First-principles data

Calculations on HBr_ads → Br_ads + H_ads on Al3Ti(110), Al-terminated with rev-vdW-DF2 (remark: not checked against measurements) yield a reaction energy (each species adsorbed separately) of -1.41 eV.